{"compound": "Si(100)-2×1:H, with a single H on every dimer atom", "system": "reaction SiH2I2 → SiH2I* + I* (opening one of the surface's Si-Si bonds), 1.18 nm² cell, gas at 10 Pa", "method": "transition-state theory on r²SCAN+rVV10", "remark": "this method missed its lab check on sticking probabilities; with estimated vibrations", "common logarithm of the net per-site reaction rate in s⁻¹ at 150 °C, competition from other reactions ignored": -18.8, "common logarithm of the net per-site reaction rate in s⁻¹ at 250 °C, competition from other reactions ignored": -15.2, "common logarithm of the net per-site reaction rate in s⁻¹ at 350 °C, competition from other reactions ignored": -12.8, "common logarithm of the net per-site reaction rate in s⁻¹ at 450 °C, competition from other reactions ignored": -11.3}
{"compound": "gaseous WO(OH)⁺", "system": "triplet, cation of: hydroxooxotungsten", "method": "ωB97X-D3(BJ)", "vibrational wavenumber in the harmonic approximation (mode 1 out of 6, lowest first) [cm-1]": 237, "vibrational wavenumber in the harmonic approximation (mode 2 out of 6, lowest first) [cm-1]": 361, "vibrational wavenumber in the harmonic approximation (mode 3 out of 6, lowest first) [cm-1]": 583, "vibrational wavenumber in the harmonic approximation (mode 4 out of 6, lowest first) [cm-1]": 830, "vibrational wavenumber in the harmonic approximation (mode 5 out of 6, lowest first) [cm-1]": 1136, "vibrational wavenumber in the harmonic approximation (mode 6 out of 6, lowest first) [cm-1]": 3828}
{"compound": "third transition state in the aqueous cleavage of the Si-Si bond of SiH(SiH3)F-SiH3 (a cluster model of silicon) by OH⁻", "system": "3 further explicit waters, etchant at 1 mol/L, associative path; at this point: H transfer", "method": "B3LYP-D4/C-PCM", "Si–Si(leaving group) distance [angstrom]": 4.026, "absolute value of the imaginary frequency [cm-1]": 789}
{"compound": "β-Si₃N₄(0001) with NH₂ and NH coverages of 6.0 and 6.0 nm⁻²", "system": "etch step (*N)2(*NH)SiH + H2O(g) → (*N)2(*NH)Si(OH) + H2(g) (H2O replacing H), 1.50 nm² cell", "method": "HSE06-D3(BJ)//r²SCAN+rVV10 with a ωB97M-V cluster correction", "remark": "r2SCAN+rVV10 missed its lab check on barriers", "activation energy Ea with respect to the adsorbed reactant state [eV]": 2.26, "ΔETS vs. isolated reactants [eV]": 1.69, "Ea,rev (from adsorbed products) [eV]": 3.06}
{"compound": "intermediate in the gas-phase ligand-exchange reaction NbI₅ + Al(CH₃)₃ → Nb(CH₃)I₄ + Al(CH₃)₂I", "system": "singlet, with both the old and the new bonds", "method": "r²SCAN-D4//ωB97X-D3(BJ)", "remark": "not checked against measurements", "H_rel (298 K, separated reactants as zero) [kJ/mol]": -42.4}
{"compound": "the gas-phase ion-pair formation e⁻ + ZnCl(dmae) → Zn(dmae)⁺ + Cl⁻ + e⁻", "system": "dmae: 2-dimethylaminoethoxo", "method": "ωB97M-V//ωB97X-D3(BJ)", "remark": "not checked against measurements", "thermodynamic threshold (T = 0 K) [eV]": 7.71}
{"compound": "a-HfO₂ between ruthenium (0001) contacts", "system": "Ru atom (bonded to 12 Ru at 2.64 to 2.71 Å; 4.2 Å into the electrode from the electrode's outer plane) in a stack", "method": "r2SCAN", "remark": "one small model of the interface; the stack has a lower, rebuilt form", "ground-state net Bader charge on the ruthenium atom [e]": -0.01}
{"compound": "a-InGaZnO₄ (low density, 4.75 g/cc)", "system": "Zn atom (bonded to 4 O; 2.59 Å from the defect) at interstitial H (charge +1; as a hydroxyl; nearest metals Ga at 2.4 Å, Zn at 2.6 Å, Ga at 3.2 Å, In at 3.2 Å and Ga at 3.4 Å)", "method": "r2SCAN", "remark": "such values missed their lab check; a learned potential made the glass; includes a lasting rearrangement of the glass", "⁶⁷Zn C_Q [MHz]": 15.6, "electric field gradient asymmetry parameter": 0.65}